Calculated properties

At the DD-r2SCANH level, CaMgCd2O4 (Cmmm) shows a computed energy gap of 2.84 eV.

At the MS0 level, cubic SiC2As4 (Pn-3m) shows a computed energy gap of 0.00 eV.

At the HSE06 level, tetragonal Sc2AlN3 (I4/mmm) (+2.25% [001] uniaxial strain) shows a computed energy gap of 1.39 eV.

According to HSE06, L12 PtPd3 (Pm-3m) (-3% biaxial strain in the (001) plane) has a computed energy gap of 0.00 eV.

According to HSEsol, tetragonal PtCu2In (P4/mmm) has a computed energy gap of 0.00 eV.

At the HSE06 level, monoclinic Ge2STe (Cm) shows a computed energy gap of 0.94 eV.

At the r2SCAN level, orthorhombic LaIrC2 (Cmcm) shows a computed energy gap of 0.00 eV.

According to LDA, vacancy-ordered double perovskite Cs2HfBr6 (Fm-3m) (started as Fm-3m) has a computed energy gap of 3.10 eV.

At the HSE06 level, B20 CoSi (P213) (+3% uniaxial strain along [111], other dimensions held) shows a computed energy gap of 0.00 eV.

At the MS0 level, monoclinic AgHg2GaSe2S2 (Cm) (constrained to the AgHg2InSe2S2 lattice) shows a computed energy gap of 0.00 eV.

According to HSE03, rhombohedral Rb3YCl6 (R-3) (constrained to the Rb3YBr6 lattice) has a computed energy gap of 5.81 eV.

According to B1WC, monoclinic ZnIn2Te2Se2 (C2) has a computed energy gap of 1.46 eV.